DFT results

LAK on r²SCAN geometries run on amorphous indium zinc oxide with an atomic In:Zn ratio of 1:2, In atom (bonded to 4 O and 1 H; to 4 O without the defect; 1.86 Å from the defect) at an O vacancy holding two H (charge +2; as one H on metal and a hydroxyl; the missing O was bonded to 1 In and 3 Zn; nearest metals Zn at 1.7 Å, In at 1.9 Å, Zn at 2.2 Å, Zn at 2.7 Å and In at 3.3 Å) (remark: such values missed their lab check, which had only other elements; a learned potential made the glass) finished: C_Q (e²qQ/h) of ¹¹⁵In = -170 MHz
HSE06 on r²SCAN geometries run on amorphous In-Ga-Zn oxide (In:Ga:Zn = 1:4:1), O atom (bonded to 3 Ga at 1.84 to 1.89 Å), defect-free, quenched sample 6 (remark: such values missed their lab check; a learned potential made the glass) finished: C_Q(¹⁷O) = 6.02 MHz
PBEsol on r²SCAN geometries run on IrSi [No. 62], palladium diffusion via vacancies, Ir-substitutional, in a pair with V_Ir, axes chosen so that c > a > b, rich limits at Δμi = 0 or zero vacancy formation energy, whichever is reached first, without other compounds (remark: the same calculation in r2SCAN missed its lab check; an upper bound; diffusion in real samples may be far faster) finished: Q with thermal equilibrium vacancies (Ir-rich limit) = 4.85 eV, Q with thermal equilibrium vacancies (Si-rich limit) = 3.40 eV
ωB97M-V/C-PCM//B3LYP-D4 run on H2O + Al(OH)2(NHAlF(OH)(H2O))(H2O) → Al(OH)2(NH2)(H2O) + AlF(OH)2(H2O) in aqueous solution, undissociated species, c = 1 mol/L, pure H2O as implicit solvent only (remark: checked against only a few measurements) finished: ΔG of reaction (25 °C) = -25.4 kJ/mol
HSE06 on r²SCAN geometries run on amorphous indium gallium oxide with an atomic In:Ga ratio of 1:5, H on metal at an O vacancy holding one H (charge -1; with two electrons trapped on metals) (remark: such values missed their lab check, which had only other elements; a learned potential made the glass; some sites may ionize in a larger cell; some sites aren't minima in HSE06; some sites include a lasting rearrangement of the glass; most sites are probably less stable than at charge +1) finished: size of the quadrupole coupling C_Q of ²H, mean over the 8 sites where it's bonded to 1 In and 1 Ga = 0.073 MHz
r²SCAN+rVV10 run on amorphous Y2O3, reaction Y-O + NH3 → Y-NH2 + H-O of one molecule with one Y-O bond, at one 2.16 Å bond picked as typical, with the attacked Y bonded to 6 O, and the leaving O to 4 Y at angles of 87°, 100° and 105° to the bond (remark: a learned potential made the glass; other bonds change too; the attacked bond doesn't fully break; includes a lasting rearrangement of the glass; includes a settling of the glass itself) finished: ΔE_ZPE for the reaction (starting from the free gas and the empty glass) = 0.07 eV
optB88-vdW//rev-vdW-DF2 run on cleavage of AlCl3* into AlCl2* and Cl* on the Al/Cu-terminated (101) surface of θ-phase CuAl2 (remark: this method puts whole depositions too far uphill) finished: ΔrE for separately adsorbed species = 0.06 eV
rev-vdW-DF2//r²SCAN+rVV10 run on Si(100)-(2×1), with one Cl on each dimer atom, etch step (*Ge)(*Si)(*SiCl)SiCl + Cl(g) → (*Si)(*SiCl)SiCl2 + *Ge• (Cl• breaking the Si-Ge back bond, from the Si side; Ge in place of one of the site's Si neighbours), 1.18 nm² cell (remark: r2SCAN+rVV10 missed its lab check on barriers; its electronic state is in doubt; other bonds change too; semilocal DFT tends to lower or remove radicals' barriers; the etchant has already bound at the start; the path was followed in a higher electronic state; the saddle may be that of another motion) finished: activation barrier from an intermediate = 0.28 eV, overall barrier height, max(Ej − Ei) for state j after state i = 0.28 eV
PBEsol at r²SCAN's lattice run on wurtzite AlN [P63mc], Y on Al's site next to interstitial H, charge +1, Cs symmetry, local vibrational mode: the highest of 4, mainly a stretch of N-H finished: harmonic wavenumber = 3163 cm^-1
transition-state theory on r²SCAN+rVV10 run on α-quartz SiO2(0001) with 9.7 geminal silanols per nm², etch step (*O)SiF3 + CH3F(g) → *OCH3 + SiF4(g) (CH3F breaking the last Si-O back bond; once the site has reacted with 1 HF), 1.44 nm² cell (remark: this method missed its lab check on barriers; other bonds change too) finished: log base 10 of the number of barrier crossings per second per open site from the gas at 25 °C and 1 Torr = -58.7, log base 10 of the number of barrier crossings per second per open site from the gas at 250 °C and 1 Torr = -33.1, log base 10 of the number of barrier crossings per second per open site from the gas at 600 °C and 1 Torr = -19.2, log10 of the rate constant in s⁻¹ for reaction from the adsorbed state at 25 °C = -55.9, log10 of the rate constant in s⁻¹ for reaction from the adsorbed state at 250 °C = -27.6, log10 of the rate constant in s⁻¹ for reaction from the adsorbed state at 600 °C = -12.6
r²SCAN+rVV10 run on 2×1-reconstructed Si0.5Ge0.5(100) surface, one H per dimer atom, etch step H(g) → H (on its neighbour Si), with the surface's Ge-Si parted (the first reaction of H• near the Ge-Si back bond of (*Si)2(*SiH)GeH), near the site: one Si atom starts bonded to Si at 2.35, Ge at 2.38, Ge at 2.40, Ge at 2.41 Å, 1.22 nm² cell (remark: not checked against measurements; one random arrangement of the alloy) finished: reaction energy with the separated reactants as the zero of energy = -1.19 eV
optB88-vdW//rev-vdW-DF2 run on atomic Cl adsorbed on Ru/Si-terminated CsCl-type RuSi(110) precovered with 3.1 Cl per nm², surface cell area 0.97 nm² (remark: the same calculation in rev-vdW-DF2 missed its lab check on clean surfaces) finished: surface binding energy of the adsorbate, Eb (negative if bound) = -3.12 eV, adsorption energy penalty vs. the clean surface (positive = weaker binding) = -0.14 eV
rev-vdW-DF2//r²SCAN+rVV10 run on initially bare RuAl(110), after adsorbing 16.0 Cl per nm², reaction HCl(g) → Cl(surface) + 1/2 H2(g), 1.00 nm² cell (remark: r2SCAN+rVV10 missed its lab check; a rebuilt layer, which a real surface needn't reach; r2SCAN+rVV10's magnetism here may be an artefact) finished: cumulative average reaction energy up to this coverage, starting from zero = -0.97 eV
r²SCAN run on TiAlN2 [I41/amd], Ar trapped at a vacancy of Al, Ar next to 6 N and 3 Ti and 5 Al, one Ti atom moved from its own site to a site of Al finished: minimum Ar-N distance = 2.33 Å, minimum Ar-Ti distance = 2.76 Å, minimum Ar-Al distance = 2.84 Å, off-center displacement of Ar from the vacancy at the nearest ideal Ti site = 0.19 Å
RPBE ΔSCF on r²SCAN+rVV10 geometries run on bare (110)-oriented copper surface, surface Cu atom (bonded to 7 Cu, and to N of the adsorbate; 0.1 Å above the adsorbate-free surface's top heavy atom; one of 3 alike) beside the adsorbed product of the step N2H4 → NHNH2* + H* (N2H4 dissociates at a bond to H), surface coverage 0.93 nm⁻² (remark: the product may have lower forms) finished: EB(Cu 2p3/2) (EF = 0, calibrated to one experimental line) = 932.43 eV, Cu 2p3/2 chemical shift referenced to the substrate's own Cu 2p3/2 line = -0.38 eV
rev-vdW-DF2 run on atomic O on the Si-terminated hexagonal MoSi2(10-11) surface, most favorable site of the most weakly adsorbed atom at a surface coverage of 5.6 O atoms per nm² (4 per supercell), the rest left on the surface finished: O height above the topmost atoms of the clean surface = 0.54 Å, distance between O and the closest Si atom = 1.72 Å, r(O···O) to the closest other O in the layer = 2.57 Å, QTAIM charge of O = -1.51 e
DD-PBE0 on r²SCAN geometries run on extra Sr atom in organosilicate glass (SiCOH) with one methyl group to three Si, averaged over cells with only the lowest-energy site of each counted (remark: not checked against measurements; the glass is a bond-switching model) finished: (2+/0) defect level above the top of the valence band = 6.45 eV
r²SCAN ΔSCF run on In-Ga-Zn oxide (amorphous, 2:3:1 metal atomic ratio), In atom (with a share of the trapped electrons; neighbours O at 2.13, 2.14, 2.17 and 2.19 Å; nearest metal In at 2.72 Å; 1.77 Å from the defect) at an O vacancy (charge 0; the missing O was bonded to 3 In; nearest metals In at 1.8 Å, In at 2.0 Å, In at 2.5 Å, Zn at 3.4 Å and Ga at 3.5 Å) (remark: not checked against measurements; a learned potential made the glass) finished: In 3d core-level binding energy shift relative to the In average in the defect-free film = -0.10 eV
rev-vdW-DF2 run on Al(N(CH3)2)2(MeCp) adsorbed on Al-terminated D023-ZrAl3(110) (remark: this method missed its lab check) finished: surface binding energy of the adsorbate, Eb (negative if bound) = -3.10 eV, E_form using solid Al and CH4, NH3 and H2 gases as references = 6.62 eV
RPBE//rev-vdW-DF2 run on COOH adsorbed on the (111) surface of rhodium precovered with 1.3 hfac per nm², 1.57 nm² cell, hfac: hexafluoroacetylacetonate (remark: the same calculation in rev-vdW-DF2 missed its lab check on clean surfaces; the clean surface's cell may differ in width) finished: adsorption energy penalty vs. the clean surface (positive = weaker binding) = -0.01 eV
r²SCAN+rVV10 run on freestanding (010)-oriented HfO2 thin film 6 cation layers thick, cut from the ferroelectric orthorhombic Pca2_1 phase, polarization along c, NH substituted for O on both surfaces, 2 per surface per 26 Å² cell (remark: not checked against measurements) finished: percentage change from bulk in the separation of cation layers 1 and 2 (labelled from the surface inwards, mean of upper and lower faces) = -6.8 %, percentage change from bulk in the separation of cation layers 2 and 3 (labelled from the surface inwards, mean of upper and lower faces) = -0.2 %, percentage change from bulk in the separation of cation layers 3 and 4 (labelled from the surface inwards, mean of upper and lower faces) = -0.6 %
LAK on r²SCAN geometries run on In-Ga-Zn oxide (amorphous, 1:3:6 metal atomic ratio), O atom (bonded to 2 In and 2 Zn; 2.88 Å from the defect) at an O vacancy holding two H (charge 0; as two H on metals; the missing O was bonded to 3 In and 1 Zn; nearest metals Zn at 2.3 Å, In at 2.3 Å, In at 2.4 Å, In at 2.5 Å and In at 3.0 Å) (remark: such values missed their lab check; a learned potential made the glass; the sign means little, as η is near 1) finished: C_Q(¹⁷O) = -1.94 MHz
DD-PBE0 on HSE06 geometries run on MgO [No. 225], boron-on-magnesium substitution adjacent to a missing oxygen atom, charge +2, spin 1/2, about Cs symmetry, nucleus: Mg with 5 O at 2.03 to 2.10 Å, with the most spin (remark: the isotropic part lacks core polarization) finished: ²⁵Mg isotropic hyperfine coupling constant = -18.1 MHz, b(²⁵Mg) = (A∥ − a)/2 = -1.92 MHz
rev-vdW-DF2 run on bare (111)-oriented nickel surface, ordered monolayer of the amine C6H7N (R-NH2 → RNH2*, R = phenyl), molecules packed at 4.81 per nm², 2 to a cell (remark: this kind of calculation missed its lab check; such tilts were far too large) finished: avg. tail tilt vs. surface normal = 39 degrees
r²SCAN run on sphalerite ZnSe, calcium-on-zinc substitution finished: net atomic charge of Ca from Bader analysis, defect charge state 0 = 1.46 e
optB86b-vdW on r²SCAN geometries run on W2N [No. 141], vanadium-on-tungsten substitution (remark: not checked against measurements; the host's order may not be its lowest) finished: solution energy of V relative to bulk V and bulk W = -1.46 eV
harmonic transition-state theory on rev-vdW-DF2 run on reaction Al(N(CH3)2)2I* → Al(N(CH3)2)I* + N(CH3)2* on Al/Cu-terminated η2-CuAl(001) (axes b < c < a) (remark: this method missed its lab check on barriers; the barrier may be too low, as DFT didn't follow the whole path) finished: decadic logarithm of the forward rate coefficient in s⁻¹ at 200 °C = 2.8, decadic logarithm of the forward rate coefficient in s⁻¹ at 300 °C = 4.7, decadic logarithm of the forward rate coefficient in s⁻¹ at 400 °C = 6.1, log10 of the backward rate constant in site⁻¹ s⁻¹ at 300 °C and unit coverages = 6.3, log₁₀ of the surface reaction probability per collision from the gas phase at 300 °C = 0.0
r²SCAN+rVV10 run on CO on the unhydrogenated diamond(100) (2×1) surface with symmetric C–C dimers, adsorbed as the whole molecule, 0.99 per square nanometre (remark: a lower magnetic state wasn't used) finished: substrate deformation energy E_def,sub = 1.11 eV, adsorbate strain energy (distortion/interaction analysis) = 0.17 eV, E_int between the deformed adsorbate and surface = -2.77 eV, nonlocal correlation contribution to the adsorption energy (dispersion) = -0.15 eV, ΔZPE of adsorption = 0.12 eV, highest-frequency harmonic mode of the adsorbate = 1907 cm^-1
r²SCAN on r²SCAN+rVV10 geometries run on pristine TiN (100) facet, C atom (in C9H17N2Zr; bonded to 3 H and N; one of 4 alike) of the adsorbed product of the step ZrCp(NMe2)3 → Zr(C5H5)(NMe2)2* + NMe2*, surface coverage 0.86 nm⁻² (remark: the program warned about the relaxation's electronic state; the product may have lower forms) finished: ground-state q_Bader(C) = 0.27 e, range (max − min) of C 1s shifts over like atoms in the initial-state approximation = 0.37 eV
PBEsol run on (Y, Sb) co-doped anatase TiO2 (1 Y_Ti + 1 Sb_Ti in 16 f.u.), space group C2, fully optimized lattice, most stable atomic arrangement found, axes referred to ideal anatase with a ≤ b (remark: not checked against measurements) finished: unit-cell edge length a = 3.805 Å, lattice constant b = 3.805 Å, lattice parameter c = 9.750 Å, V/f.u. = 35.29 Å3, maximum angular distortion of the unit cell from 90° = 0.1 degrees
RPBE + harmonic transition-state theory on rescaled r²SCAN geometries and vibrations run on additional S atom in a-TaN, without quantum tunnelling, averaged across cells (remark: not checked against measurements; the glass itself settled at a site, which makes this unsure; the glass itself settled at a saddle, which makes this unsure; a most stable site has a host atom moved to another place, and a lower one may have been missed; one hop may have a higher saddle; leaves out a cell with no converged saddle; for H in metallic glasses such barriers are mostly above the measured ones; a learned potential made the glass; may be off by several orders of magnitude) finished: lg(D/(m²·s⁻¹)) at 25 °C = -84.3, lg(D/(m²·s⁻¹)) at 100 °C = -68.8, lg(D/(m²·s⁻¹)) at 400 °C = -41.2
r²SCAN run on CoTi [Pm-3m], interstitial C, under 1 bar each of CH4 and H2, if no compound forms (remark: not checked against measurements; run without spin, though r2SCAN and PBEsol would make the crystal ferromagnetic; beyond the dilute limit, so only a formal value) finished: base-10 logarithm of the solid solubility of carbon at 100 °C in atoms per matrix atom = 8.8, base-10 logarithm of the solid solubility of carbon at 400 °C in atoms per matrix atom = 7.2, base-10 logarithm of the solid solubility of carbon at 800 °C in atoms per matrix atom = 6.7